Simulation summary

potassium thallium palladium bromide KTlPdBr<sub>6</sub> in C2 by r²SCAN+rVV10 => band center ε_4d − E<sub>VBM</sub> of occupied Pd states -1.77 eV, per-atom electron population of the occupied Br(4p) states 5.3, band center ε_4p − E<sub>VBM</sub> of occupied Br states -2.08 eV
cesium thorium sulfide Cs<sub>2</sub>Th<sub>2</sub>S<sub>5</sub> in Cmce by r²SCAN+rVV10 => band center ε_3p − E<sub>VBM</sub> of occupied S states -1.80 eV
Rb<sub>2</sub>CaEuBi<sub>2</sub> intermetallic in P-4m2 by r²SCAN+rVV10 => band center ε_6s − E<sub>VBM</sub> of occupied Bi states -10.32 eV, per-atom electron population of the occupied Bi(6p) states 4.4, band center ε_6p − E<sub>VBM</sub> of occupied Bi states -1.73 eV
RbK2CeBr6 in P21/c by r²SCAN+U => band center ε_4f − E<sub>VBM</sub> of occupied Ce states -0.18 eV, per-atom electron population of the occupied Br(4p) states 5.6, band center ε_4p − E<sub>VBM</sub> of occupied Br states -2.23 eV
CuGd<sub>2</sub>RbSeS<sub>3</sub> in Cmcm by DFT (r2SCAN) => band center ε_3d − E<sub>VBM</sub> of occupied Cu states -1.83 eV, per-atom electron population of the occupied Se(4p) states 4.9, band center ε_4p − E<sub>VBM</sub> of occupied Se states -2.65 eV, per-atom electron population of the occupied S(3p) states 4.8, band center ε_3p − E<sub>VBM</sub> of occupied S states -2.98 eV
silver gallium telluride Ag<sub>2</sub>Ga<sub>12</sub>Te<sub>19</sub> in P1 by r²SCAN+rVV10 => band center ε_5s − E<sub>VBM</sub> of occupied Te states -11.03 eV, per-atom electron population of the occupied Te(5p) states 4.2, band center ε_5p − E<sub>VBM</sub> of occupied Te states -2.63 eV
Ga<sub>3</sub>AsTe<sub>2</sub>Se in Cm by r²SCAN+rVV10 => band center ε_4p − E<sub>VBM</sub> of occupied Se states -2.27 eV
ZnAgPS<sub>4</sub> in Pna2<sub>1</sub> by DFT (r2SCAN) => band center ε_3p − E<sub>VBM</sub> of occupied S states -2.88 eV
Cs2Bi2SnS6 in C2/m by r²SCAN+rVV10 => band center ε_5s − E<sub>VBM</sub> of occupied Sn states -7.88 eV, per-atom electron population of the occupied Sn(5p) states 2.0, per-atom electron population of the occupied S(3p) states 4.8, band center ε_3p − E<sub>VBM</sub> of occupied S states -2.05 eV
PdTeI<sub>6</sub> in C2/m by r²SCAN+rVV10 => band center ε_5p − E<sub>VBM</sub> of occupied I states -2.08 eV
mercury tin iodide HgSnI<sub>2</sub> in R3m by r²SCAN+rVV10 => band center ε_5p − E<sub>VBM</sub> of occupied I states -2.74 eV
PuSe<sub>2</sub>Br<sub>2</sub> in P-1 by r²SCAN+rVV10 => band center ε_4p − E<sub>VBM</sub> of occupied Br states -2.59 eV
Cu2GeTeS2 in Imm2 by DFT (r2SCAN) => band center ε_5s − E<sub>VBM</sub> of occupied Te states -12.23 eV, per-atom electron population of the occupied Te(5p) states 4.3, band center ε_5p − E<sub>VBM</sub> of occupied Te states -3.89 eV, per-atom electron population of the occupied S(3p) states 4.8, band center ε_3p − E<sub>VBM</sub> of occupied S states -4.53 eV
potassium bismuth cadmium bromide KBiCdBr<sub>6</sub> in P-31c by r²SCAN+rVV10 => band center ε_4d − E<sub>VBM</sub> of occupied Cd states -6.99 eV, per-atom electron population of the occupied Br(4p) states 5.5, band center ε_4p − E<sub>VBM</sub> of occupied Br states -1.26 eV
CrCsP<sub>2</sub>SeS<sub>6</sub> in C2 by r²SCAN+rVV10 => band center ε_4p − E<sub>VBM</sub> of occupied Se states -2.62 eV, per-atom electron population of the occupied S(3p) states 4.6, band center ε_3p − E<sub>VBM</sub> of occupied S states -2.47 eV
potassium thallium lead bromide K<sub>3</sub>Tl<sub>3</sub>PbBr<sub>8</sub> in R-3m by r²SCAN+rVV10 => band center ε_6s − E<sub>VBM</sub> of occupied Pb states -6.27 eV, per-atom electron population of the occupied Pb(6p) states 1.4, per-atom electron population of the occupied Br(4p) states 5.5, band center ε_4p − E<sub>VBM</sub> of occupied Br states -1.40 eV
In<sub>2</sub>AgSbTe<sub>2</sub> in Cmc2<sub>1</sub> by r²SCAN+rVV10 => band center ε_5s − E<sub>VBM</sub> of occupied Sb states -9.13 eV, per-atom electron population of the occupied Sb(5p) states 3.7, band center ε_5p − E<sub>VBM</sub> of occupied Sb states -2.31 eV, per-atom electron population of the occupied Te(5s) states 1.7, band center ε_5s − E<sub>VBM</sub> of occupied Te states -11.83 eV, per-atom electron population of the occupied Te(5p) states 4.4
Tl2SrHgBr6 in R3 by r²SCAN+rVV10 => band center ε_4p − E<sub>VBM</sub> of occupied Br states -1.32 eV
Ag<sub>2</sub>BaSiTeS<sub>3</sub> in Cm by r²SCAN+rVV10 => band center ε_5s − E<sub>VBM</sub> of occupied Te states -11.41 eV, per-atom electron population of the occupied Te(5p) states 4.8, band center ε_5p − E<sub>VBM</sub> of occupied Te states -2.86 eV, per-atom electron population of the occupied S(3p) states 4.9, band center ε_3p − E<sub>VBM</sub> of occupied S states -3.67 eV
copper neptunium bromide Cu<sub>2</sub>NpBr<sub>6</sub> in P2<sub>1</sub>/c by r²SCAN+U+rVV10 => band center ε_4p − E<sub>VBM</sub> of occupied Br states -2.35 eV
potassium neptunium tin chloride K<sub>2</sub>NpSnCl<sub>8</sub> in P2/m by r²SCAN+U => band center ε_5s − E<sub>VBM</sub> of occupied Sn states -4.57 eV, per-atom electron population of the occupied Sn(5p) states 1.2, per-atom electron population of the occupied Cl(3p) states 5.5, band center ε_3p − E<sub>VBM</sub> of occupied Cl states -2.52 eV
Pa<sub>2</sub>IBr<sub>8</sub> in C2/m by r²SCAN+rVV10 => band center ε_4p − E<sub>VBM</sub> of occupied Br states -3.08 eV
PbBrCl in Pnma by r²SCAN+rVV10 => band center ε_3p − E<sub>VBM</sub> of occupied Cl states -1.73 eV
Cs<sub>2</sub>AgCmI<sub>6</sub> in Fm-3m by r²SCAN+rVV10 => mean energy of filled Cm 5f states referenced to the top of the valence band -2.82 eV, per-atom electron population of the occupied I(5p) states 5.4, band center ε_5p − E<sub>VBM</sub> of occupied I states -1.65 eV
lithium copper protactinium telluride LiCuPaTe<sub>3</sub> in Cmcm by r²SCAN+rVV10 => band center ε_5s − E<sub>VBM</sub> of occupied Te states -11.58 eV, per-atom electron population of the occupied Te(5p) states 4.4, band center ε_5p − E<sub>VBM</sub> of occupied Te states -3.18 eV
rubidium tin chloride Rb<sub>2</sub>Sn<sub>3</sub>Cl<sub>8</sub> in C2/m by r²SCAN+rVV10 => band center ε_3p − E<sub>VBM</sub> of occupied Cl states -2.49 eV
potassium strontium thorium selenide K<sub>2</sub>SrThSe<sub>4</sub> in P2/m by r²SCAN+rVV10 => band center ε_4p − E<sub>VBM</sub> of occupied Se states -1.20 eV
RbCuHfTeS2 in Cmcm by r²SCAN+rVV10 => band center ε_5s − E<sub>VBM</sub> of occupied Te states -12.08 eV, per-atom electron population of the occupied Te(5p) states 4.7, band center ε_5p − E<sub>VBM</sub> of occupied Te states -3.53 eV, per-atom electron population of the occupied S(3p) states 4.8, band center ε_3p − E<sub>VBM</sub> of occupied S states -4.31 eV
CdGaPS in R3m by DFT (r2SCAN) => band center ε_3p − E<sub>VBM</sub> of occupied P states -2.38 eV, per-atom electron population of the occupied S(3p) states 5.1, band center ε_3p − E<sub>VBM</sub> of occupied S states -2.68 eV
zinc manganese aluminum selenide ZnMnAl<sub>4</sub>Se<sub>8</sub> in C2 by DFT (r2SCAN) => band center ε_4p − E<sub>VBM</sub> of occupied Se states -2.25 eV
RbAgThSe3 in Cmcm by r²SCAN+rVV10 => band center ε_5f − E<sub>VBM</sub> of occupied Th states -1.01 eV, per-atom electron population of the occupied Se(4p) states 4.7, band center ε_4p − E<sub>VBM</sub> of occupied Se states -1.76 eV
Hg<sub>2</sub>CsS<sub>2</sub>Br in Pmmn by r²SCAN+rVV10 => band center ε_4p − E<sub>VBM</sub> of occupied Br states -0.89 eV